Calculated properties

Rb$_2$CrF$_4$ [No. 14] by r²SCAN+U+rVV10 → formation enthalpy -2.9 eV/atom
Na2Pb3 [P4132] by DFT (r2SCAN) → formation enthalpy -0.2 eV/atom